Computed values

According to r2SCAN with HSE06 band edges, the Ni interstitial (Ni_i) in wurtzite BeO (remark: a lower state may be missing; less sure for a partly filled d or f shell; an unsure finite-size correction; the carriers may be the host's own; a charge may not be stable; the host's gap may be too narrow) has a charge-state transition level (2+/3+) referenced to the VBM of 0.60 eV and a charge-state transition level (2+/3+) under the CBM of 8.96 eV.